First-principles data

titanium monotelluride (TiTe) (space group P6₃/mmc)
functional: r2SCAN+rVV10
maximum local magnetic moment: 1.27 μ_B
saturation magnetization: 0.00 T
magnitude of the spin polarisation of the Fermi-level density of states: 0.00 %
energy change from FM to the most stable non-FM ordering: -91 meV per magnetic atom

NbGe (niobium germanide) (space group P2₁3)
functional: GGA-PBEsol
formation energy from the elements: -0.4 eV per atom

Cs3EuCu4(SO4)8 (space group P1)
functional: r2SCAN+U
formation energy from the elements: -1.6 eV per atom

NaCl-type gallium telluride, (110) surface
functional: r2SCAN meta-GGA
surface energy: 0.3 J/m^2

HfGeTe₃ (space group Pnma)
functional: HSE06 hybrid DFT
computed minimum direct band gap: 0.59 eV
computed band gap with SOC: 0.39 eV

Sr₂MgTeO₆ (space group C2/m)
functional: G₀W₀@r2SCAN
computed direct–fundamental quasiparticle gap difference (G₀W₀, electron–hole interaction neglected): 0.00 eV

Pd₈Sn₂As (palladium tin arsenide) (space group P4/mmm)
functional: r2SCAN meta-GGA
density ρ: 10.89 g cm⁻³
energy above the convex hull of competing phases: -5 meV/atom
atomization energy per atom: 4.33 eV per atom
total DOS at the Fermi energy: 0.41 per eV per atom

MgCdSi₂As₄ (space group I-4)
functional: r2SCAN+rVV10
B0: 69 GPa

BaPb₃Te₄ (barium lead telluride) (space group R-3m)
functional: r2SCAN+rVV10
density ρ: 7.25 g cm⁻³
energy above the convex hull of competing phases: 23 meV/atom
atomization energy per atom: 3.57 eV per atom

La₃Pt₈Ga₃ intermetallic (space group Immm)
functional: r2SCAN+rVV10
density ρ: 13.32 g cm⁻³
energy above the convex hull of competing phases: 133 meV/atom
atomization energy per atom: 5.97 eV per atom
total DOS at the Fermi energy: 0.50 per eV per atom

ditungsten boride (W₂B) (space group I4/mcm), (112) surface
functional: GGA-PBEsol
E_vac − EF: 4.3 eV

Fe₄CoAl₂ intermetallic (space group R-3m)
functional: r2SCAN meta-GGA
E_form of the lowest-energy stoichiometric antisite pair: -0.03 eV

Sr15CaSn16O48 (space group I-42m)
functional: HSE06 hybrid DFT
computed band gap with SOC: 3.57 eV
density ρ: 6.35 g cm⁻³
energy above the convex hull of competing phases: 7 meV/atom

SrSb₂ (strontium antimonide) (space group P2₁/m)
functional: r2SCAN+rVV10
density ρ: 5.76 g cm⁻³
energy above the convex hull of competing phases: -9 meV/atom
atomization energy per atom: 3.33 eV per atom
total DOS at the Fermi energy: 0.03 per eV per atom

YIrSi (yttrium iridium silicide) (space group Pnma), (102) surface
functional: r2SCAN+rVV10
surface energy: 1.8 J/m^2

scandium monogermanide (ScGe) (space group Pnma)
functional: r2SCAN meta-GGA
B0: 98 GPa

Fe₂Co₃Ge (iron cobalt germanide) (space group P-3m1), (11-20) surface
functional: r2SCAN meta-GGA
surface energy: 2.2 J/m^2

Si2BAs (space group R3m)
functional: r2SCAN+rVV10
density ρ: 3.50 g cm⁻³
energy above the convex hull of competing phases: 184 meV/atom
atomization energy per atom: 4.67 eV per atom

Gd2Os (space group P21/m), (20-1) surface
functional: r2SCAN+rVV10
E_vac − EF: 3.0 eV

ErZn₁₂ intermetallic (space group I4/mmm)
functional: r2SCAN meta-GGA
B0: 97 GPa

La₄Al₃O₁₀ (lanthanum aluminum oxide) (space group I4/mmm)
functional: r2SCAN meta-GGA
formation energy from the elements: -3.5 eV per atom

zinc-blende GaAs (space group F-43m)
functional: G₀W₀@r2SCAN
computed G₀W₀ quasiparticle band gap: 1.57 eV
expt.: band gap 1.42 eV (300 K, bulk)

MgGe(BO3)2 (space group R-3)
functional: r2SCAN meta-GGA
computed electronic band gap: 5.3 eV

CaFe2O4-type CdRh₂O₄
functional: r2SCAN meta-GGA
density ρ: 8.36 g cm⁻³
energy above the convex hull of competing phases: 40 meV/atom
atomization energy per atom: 4.34 eV per atom

CdAs2 (space group P21/c)
functional: HSE06 hybrid DFT
computed minimum direct band gap: 0.63 eV

Lu₇BiTa₈O₃₂ (lutetium bismuth tantalum oxide) (space group C2)
functional: r2SCANh
formation energy from the elements: -3.4 eV per atom

Sc₈OsV₇O₃₂ (scandium osmium vanadium oxide) (space group C2)
functional: r2SCAN meta-GGA
formation energy from the elements: -3.0 eV per atom

wurtz-stannite Ag₂HgGeS₄ (space group Pmn2₁), (010) surface, slab: large
functional: the study of adsorption in HSE06+D4 (starting from r2SCAN's structures)
E_ads of CO (HSE06+D4): -0.33 eV

Ni3P-type Ta₃Ge, interstitial Be atom (Beᵢ)
functional: r2SCAN meta-GGA
remark: for that concentration alone
binding energy (BE) of one additional Be atom: -1.34 eV

Ti₄In₃ intermetallic (space group P6₃/m)
functional: r2SCAN meta-GGA
modulus of rigidity: 43 GPa
Young modulus: 111 GPa

PrAsTe (space group Pnma), (111) surface
functional: r2SCAN meta-GGA
surface energy: 0.7 J/m^2

Ti₃Ta₂C₄ (titanium tantalum carbide) (space group C2/m)
functional: GGA-PBEsol
volume per atom: 11 Å3/atom